{"formula": "Al_Si at the GaP/Si(001) heterointerface", "case": "1.69×10¹⁴ per cm²", "xc": "hybrid DFT (HSE06)", "energy relative to the main interface site (in place of Si, in the interior of Si) [eV]": 1.12, "energy relative to the main interface site (in place of Si, in the first atomic layer of Si) [eV]": 0.00}